Calculated properties

Crystal & Space group & Case & Functional & Result \\
\hline
niobium oxydibromide & C2, no. 5 & gap: HSE06, wavelength: 589, thickness: 500 & r²SCAN+rVV10 & calculated Kane energy E$_P$ of the lowest direct interband transition 0.00 eV \\
CsZnSb & P6$_3$/mmc, no. 194 & - & r²SCAN+rVV10 & calculated Kane energy E$_P$ of the lowest direct interband transition 9.26 eV \\
LiBiSe2 & R-3m & gap: HSE06, wavelength: 589, thickness: 500 & r2SCAN meta-GGA & calculated Kane energy E$_P$ of the lowest direct interband transition 0.85 eV \\
orthorhombic arsenic anhydride & - & gap: G0W0, wavelength: 230, thickness: 500 & r2SCAN meta-GGA & calculated Kane energy E$_P$ of the lowest direct interband transition 0.00 eV \\
tritin octafluoride & P2$_1$/c, no. 14 & - & r²SCAN+rVV10 & calculated Kane energy E$_P$ of the lowest direct interband transition 0.00 eV \\
orthorhombic silicon(IV) sulfide & Ibam, no. 72 & - & r²SCAN+rVV10 & calculated Kane energy E$_P$ of the lowest direct interband transition 0.02 eV \\
InGeTe3 & P-31m & - & r²SCAN+rVV10 & calculated Kane energy E$_P$ of the lowest direct interband transition 0.05 eV \\
K2Na2ZnP2 & R-3m & - & r²SCAN+rVV10 & calculated Kane energy E$_P$ of the lowest direct interband transition 0.00 eV \\
BaSr$_2$GeBr$_2$ & P$\bar{3}$m1, no. 164 & - & r²SCAN+rVV10 & calculated Kane energy E$_P$ of the lowest direct interband transition 0.12 eV \\
Na$_5$As$_2$H & Cmc2$_1$, no. 36 & - & r2SCAN meta-GGA & calculated Kane energy E$_P$ of the lowest direct interband transition 0.97 eV; calculated absorption onset offset E$_{onset}$ − E$_g$ 0.13 eV \\
gold(III) phosphate & C2/c, no. 15 & - & r²SCAN+rVV10 & calculated Kane energy E$_P$ of the lowest direct interband transition 0.00 eV \\
Ca$_3$MgTiN$_4$ & Pnna, no. 52 & - & r2SCAN meta-GGA & calculated Kane energy E$_P$ of the lowest direct interband transition 0.00 eV \\
Ba8Ti3SiS16 & Pm & - & r2SCAN meta-GGA & calculated Kane energy E$_P$ of the lowest direct interband transition 0.02 eV \\
potassium diiodoargentate(I) & Cmc2$_1$, no. 36 & gap: HSE06, wavelength: 589, thickness: 500 & r²SCAN+rVV10 & calculated Kane energy E$_P$ of the lowest direct interband transition 2.07 eV \\
TaNbO2Cl4 & C2 & gap: HSE06, wavelength: 378, thickness: 500 & r²SCAN+rVV10 & calculated Kane energy E$_P$ of the lowest direct interband transition 0.01 eV \\
CdInBr$_3$ & Pnma, no. 62 & - & r²SCAN+rVV10 & calculated Kane energy E$_P$ of the lowest direct interband transition 0.09 eV \\